Calculated properties

We ran HSE06 hybrid DFT on Ga on In's site next to Mo on In's site in bixbyite In2O3 (Ia-3) (charge +1, spin 1, on the In site with 6 O at a mean 2.18 Å and the In site with 6 O at a mean 2.19 Å, about C1 symmetry, nucleus: In with 6 O at 2.16 to 2.27 Å, 3.38 Å from the atom with the most spin) and found that its quadrupole coupling eQVzz/h of ¹¹⁵In is 180 MHz, its field-gradient asymmetry η is 0.24, its net spin on the atom (in its Voronoi cell) is 0.010 electrons, its net s spin on the atom (in its PAW sphere) is 0.008 electrons, its net p spin on the atom (in its PAW sphere) is 0.003 electrons and its net d spin on the atom (in its PAW sphere) is 0.001 electrons.